Calculated properties

We ran r2SCAN+U on MgMn$_3$P$_4$O$_{14}$ [P2$_1$/c, no. 14] and found that its P–O nearest-neighbor distance is 1.50 Å, its Mn–O nearest-neighbor distance is 2.09 Å and its Mg–O nearest-neighbor distance is 2.12 Å.

When MgSn$_2$O$_{10}$P$_2$ [Fdd2, no. 43] is calculated with r2SCAN meta-GGA, the P–O nearest-neighbor distance is 1.53 Å, the Mg–O nearest-neighbor distance is 1.93 Å and the Sn–O nearest-neighbor distance is 1.95 Å.

When In$_3$AgAc$_2$ [Cm, no. 8] is calculated with r2SCAN meta-GGA, the Ag–In nearest-neighbor distance is 2.88 Å, the In–In nearest-neighbor distance is 2.94 Å and the Ac–In nearest-neighbor distance is 3.43 Å.

When Ga$_4$Ir$_2$RhCa [R$\bar{3}$m, no. 166] is calculated with r2SCAN meta-GGA, the Ir–Ga nearest-neighbor distance is 2.53 Å, the Rh–Ga nearest-neighbor distance is 2.54 Å and the Ca–Ga nearest-neighbor distance is 3.04 Å.

When La$_4$SiBiN [Cmcm, no. 63] is calculated with r2SCAN+rVV10, the La–N nearest-neighbor distance is 2.38 Å, the La–Si nearest-neighbor distance is 3.13 Å and the La–Bi nearest-neighbor distance is 3.36 Å.

We ran r2SCAN+rVV10 on Cu$_2$Rb$_3$CsAs$_2$ [Pm, no. 6] and found that its Cu–As nearest-neighbor distance is 2.32 Å, its Rb–Cu nearest-neighbor distance is 3.51 Å, its Rb–As nearest-neighbor distance is 3.53 Å and its Cs–Cu nearest-neighbor distance is 3.58 Å.

We ran r2SCAN meta-GGA on PuLa$_2$Rb$_2$O$_6$ [C2/m, no. 12] and found that its Pu–O nearest-neighbor distance is 2.20 Å, its La–O nearest-neighbor distance is 2.39 Å and its Rb–O nearest-neighbor distance is 2.97 Å.

When Pb$_4$BaS$_5$ [Immm, no. 71] is calculated with r2SCAN+rVV10, the Pb–S nearest-neighbor distance is 2.95 Å and the Ba–S nearest-neighbor distance is 3.02 Å.

When AgRhCl4 [C2/m] is calculated with r2SCAN+rVV10, the Rh–Cl nearest-neighbor distance is 2.35 Å and the Ag–Cl nearest-neighbor distance is 2.70 Å.

We ran r2SCAN meta-GGA on NpY$_4$S$_5$ [I4/mmm, no. 139] and found that its Y–S nearest-neighbor distance is 2.73 Å and its Np–S nearest-neighbor distance is 2.78 Å.

When ZrThSr$_2$N$_4$ [P2/m, no. 10] is calculated with r2SCAN meta-GGA, the Zr–N nearest-neighbor distance is 2.28 Å, the Th–N nearest-neighbor distance is 2.45 Å and the Sr–N nearest-neighbor distance is 2.65 Å.

We ran r2SCAN meta-GGA on GaMnMo$_2$N [P4/mmm, no. 123] and found that its Mn–N nearest-neighbor distance is 1.91 Å, its Mo–N nearest-neighbor distance is 2.07 Å and its Mo–Ga nearest-neighbor distance is 2.81 Å.

When YNiZn11 [C2/m] is calculated with r2SCAN meta-GGA, the Ni–Zn nearest-neighbor distance is 2.49 Å, the Zn–Zn nearest-neighbor distance is 2.50 Å and the Y–Zn nearest-neighbor distance is 3.08 Å.

We ran r2SCAN meta-GGA on In$_6$PtBa [P4/mmm, no. 123] and found that its In–In nearest-neighbor distance is 2.80 Å, its Pt–In nearest-neighbor distance is 2.82 Å and its Ba–In nearest-neighbor distance is 3.67 Å.

When ZnPdZr$_2$ [P4/mmm, no. 123] is calculated with r2SCAN meta-GGA, the Zr–Pd nearest-neighbor distance is 2.90 Å and the Zr–Zn nearest-neighbor distance is 2.90 Å.

When Fe$_2$CaBr$_8$ [C2/m, no. 12] is calculated with r2SCAN+U+rVV10, the Fe–Br nearest-neighbor distance is 2.30 Å and the Ca–Br nearest-neighbor distance is 2.89 Å.

When AcKTe$_2$O$_8$ [C2/m, no. 12] is calculated with r2SCAN meta-GGA, the Te–O nearest-neighbor distance is 1.82 Å, the Ac–O nearest-neighbor distance is 2.46 Å and the K–O nearest-neighbor distance is 2.77 Å.

We ran r2SCAN meta-GGA on InSr$_3$N$_3$ [P6$_3$/m, no. 176] and found that its In–N nearest-neighbor distance is 2.12 Å and its Sr–N nearest-neighbor distance is 2.61 Å.

We ran r2SCAN+rVV10 on wurtzite BiIn and found that its In–Bi nearest-neighbor distance is 2.90 Å.

We ran r2SCAN+rVV10 on CsTlI2 [P4/mmm] and found that its Tl–I nearest-neighbor distance is 3.69 Å and its Cs–I nearest-neighbor distance is 3.86 Å.

When RhRu$_2$ [Cm, no. 8] is calculated with r2SCAN meta-GGA, the Ru–Rh nearest-neighbor distance is 2.63 Å and the Ru–Ru nearest-neighbor distance is 2.64 Å.

When Zn$_5$RuLa$_6$ [Immm, no. 71] is calculated with r2SCAN meta-GGA, the La–Ru nearest-neighbor distance is 3.04 Å and the La–Zn nearest-neighbor distance is 3.14 Å.

We ran r2SCAN meta-GGA on IrRh$_3$K$_4$O$_8$ [R$\bar{3}$m, no. 166] and found that its Rh–O nearest-neighbor distance is 2.08 Å, its Ir–O nearest-neighbor distance is 2.09 Å and its K–O nearest-neighbor distance is 2.63 Å.

We ran r2SCAN+U+rVV10 on PuCuCl$_6$ [C2/m, no. 12] and found that its Cu–Cl nearest-neighbor distance is 2.31 Å and its Pu–Cl nearest-neighbor distance is 2.53 Å.

We ran r2SCAN meta-GGA on Sn$_4$Ca$_4$Sr$_3$ [Immm, no. 71] and found that its Sn–Sn nearest-neighbor distance is 3.05 Å, its Ca–Sn nearest-neighbor distance is 3.16 Å and its Sr–Sn nearest-neighbor distance is 3.55 Å.

When Cm(OH)$_2$Br [P2$_1$/m, no. 11] is calculated with r2SCAN meta-GGA, the O–H nearest-neighbor distance is 0.97 Å, the shortest Cm–O bond length is 2.40 Å and the H–Br nearest-neighbor distance is 2.63 Å.

When Li6CrF12 [R-3] is calculated with r2SCAN meta-GGA, the Cr–F nearest-neighbor distance is 1.74 Å and the Li–F nearest-neighbor distance is 1.91 Å.

We ran r2SCAN meta-GGA on Ga$_2$RhNiSr [I$\bar{4}$m2, no. 119] and found that its Ni–Ga nearest-neighbor distance is 2.42 Å, its Rh–Ga nearest-neighbor distance is 2.42 Å and its Sr–Ga nearest-neighbor distance is 3.28 Å.

When Y4Pd2InGe4 [C2/m] is calculated with r2SCAN meta-GGA, the Ge–Ge nearest-neighbor distance is 2.50 Å, the Pd–Ge nearest-neighbor distance is 2.55 Å, the In–Ge nearest-neighbor distance is 2.90 Å and the Y–Ge nearest-neighbor distance is 2.93 Å.

We ran r2SCAN meta-GGA on Sc$_2$SiSe [R$\bar{3}$m, no. 166] and found that its Sc–Si nearest-neighbor distance is 2.69 Å and its Sc–Se nearest-neighbor distance is 2.80 Å.

We ran r2SCAN+rVV10 on RhBa$_6$As$_2$I$_3$ [C2/m, no. 12] and found that its Ba–Rh nearest-neighbor distance is 3.09 Å, its Ba–As nearest-neighbor distance is 3.23 Å and its Ba–I nearest-neighbor distance is 3.64 Å.

We ran r2SCAN meta-GGA on NaSr2IrO6 [P21/c] and found that its Ir–O nearest-neighbor distance is 1.89 Å, its Na–O nearest-neighbor distance is 2.24 Å and its Sr–O nearest-neighbor distance is 2.50 Å.